crystal	case	method	remark	²H quadrupolar coupling constant (C_Q) [MHz]	electric-field-gradient (EFG) asymmetry η
a-InGaZnO₄ (low density, 5.53 g/cc)	H atom (neighbours Ga at 1.66 Å (which has 3 O), In at 1.92 Å (5 O); nearest O at 2.65 and 2.83 Å) at an O vacancy holding one H (charge +1; as H on metal; the missing O was bonded to 2 In and 1 Ga; nearest metals Ga at 2.0 Å, In at 2.1 Å, In at 2.7 Å, Ga at 3.0 Å and Zn at 3.3 Å)	HSE06 on r2SCAN geometries	such values missed their lab check, which had only other elements; a learned potential made the glass	0.068	0.37